compound, space group, case, method, remark, result
CdBe3S3Se, Pmm2, "+3% strain along the [100] axis, no transverse cell relaxation", DFT-HSE06, without LO-TO splitting, highest zone-center phonon frequency 602 cm-1
Sn3SSe3Te2, P3m1, -, rev-vdW-DF2, -, formation energy -0.23 eV/atom